Computed values

According to r²SCAN, monoclinic Na2In2Te3 in C2/m has a calculated density of 4.65 g/cm3, a formation energy ΔE_cp relative to the most competing phases of -20 meV/atom and an atomisation energy per atom of 2.75 eV per atom.

According to r²SCAN, PrNiSn2 in Cmcm has a calculated density of 7.87 g/cm3 and an electronic DOS g(E_F) of 0.451 per eV per atom.

According to r²SCAN, monoclinic BaHSi2B2O8F in Cm has a calculated density of 3.82 g/cm3, a formation energy ΔE_cp relative to the most competing phases of 60 meV/atom and an atomisation energy per atom of 6.09 eV per atom.

According to r²SCAN+rVV10, rhombohedral KBa6SrBi3Te3 in R3 has a calculated density of 5.70 g/cm3, a formation energy ΔE_cp relative to the most competing phases of 28 meV/atom and an atomisation energy per atom of 3.75 eV per atom.

At the r²SCAN+rVV10 level, BaSc6In7Te14 in R-3 shows a calculated density of 5.72 g/cm3, an atomisation energy per atom of 3.89 eV per atom and an electronic DOS g(E_F) of 0.08 per eV per atom.

At the r²SCAN level, rhombohedral Ti6TaZn3Ga18 in R-3 shows a calculated density of 7.50 g/cm3, a formation energy ΔE_cp relative to the most competing phases of 56 meV/atom, an atomisation energy per atom of 3.59 eV per atom and an electronic DOS g(E_F) of 0.42 per eV per atom.

At the r²SCAN level, rhombohedral Zr3In2N2 in R-3m shows a calculated density of 7.45 g/cm3, a formation energy ΔE_cp relative to the most competing phases of 103 meV/atom, an atomisation energy per atom of 5.68 eV per atom and an electronic DOS g(E_F) of 0.63 per eV per atom.

According to r²SCAN, CuCoO2 delafossite has a calculated density of 6.56 g/cm3, a formation energy ΔE_cp relative to the most competing phases of -57 meV/atom and an atomisation energy per atom of 4.69 eV per atom.

According to r²SCAN, AlB2-type NbB2 in P6/mmm has a calculated density of 6.86 g/cm3, a formation energy ΔE_cp relative to the most competing phases of 2 meV/atom, an atomisation energy per atom of 7.00 eV per atom and an electronic DOS g(E_F) of 0.33 per eV per atom. When NbB2 (P6/mmm) is measured, the density is 6.98 g/cm³ (hexagonal) and the cohesive energy is 480.3 kcal/mol (derived from the formation enthalpy).

At the r²SCAN+rVV10 level, rhombohedral CsRbNi18In16Sb4 in R3m shows a calculated density of 7.90 g/cm3, a formation energy ΔE_cp relative to the most competing phases of 27 meV/atom, an atomisation energy per atom of 3.84 eV per atom and an electronic DOS g(E_F) of 0.49 per eV per atom.

At the r²SCAN level, orthorhombic V8Fe23CuB32 in Pmm2 (spin-unpolarized) shows a calculated density of 6.80 g/cm3, an atomisation energy per atom of 5.68 eV per atom and an electronic DOS g(E_F) of 0.636 per eV per atom.

At the r²SCAN+rVV10 level, tetragonal CaPbCdF6 in P4/nmm shows a calculated density of 6.11 g/cm3, a formation energy ΔE_cp relative to the most competing phases of 26 meV/atom and an atomisation energy per atom of 4.44 eV per atom.

According to r²SCAN, tetragonal BaSrW2O8 in I-4 has a calculated density of 6.33 g/cm3, a formation energy ΔE_cp relative to the most competing phases of 10 meV/atom and an atomisation energy per atom of 6.41 eV per atom.

According to PBEsol, tetragonal Ti17Ir18Sn in P4/mmm has a calculated density of 13.78 g/cm3, a formation energy ΔE_cp relative to the most competing phases of 15 meV/atom and an electronic DOS g(E_F) of 0.76 per eV per atom.

According to r²SCAN+rVV10, CdIn2Te4 in P-42m has a calculated density of 5.72 g/cm3, a formation energy ΔE_cp relative to the most competing phases of -14 meV/atom and an atomisation energy per atom of 2.85 eV per atom. In the lab, CdIn2Te4 (defect chalcopyrite, I-4) shows a density of 5.9 g/cm³.

At the r²SCAN+rVV10 level, InMoAs22Te12Se24 in P1 shows a calculated density of 5.61 g/cm3, a formation energy ΔE_cp relative to the most competing phases of 21 meV/atom, an atomisation energy per atom of 2.97 eV per atom and an electronic DOS g(E_F) of 0.00 per eV per atom.